{"compound": "Zr3Mg", "space_group": "#139", "system": "biaxially strained by -1.5% in the (001) plane", "method": "r²SCAN", "remark": "without LO-TO splitting", "highest optical phonon frequency at Γ [cm⁻¹]": 278}
{"compound": "silicon ditelluride", "space_group": "#72", "system": "biaxially strained by -0.75% in the (001) plane", "method": "vdW-DF-cx", "average volume per atom [Å^3/atom]": 31.7}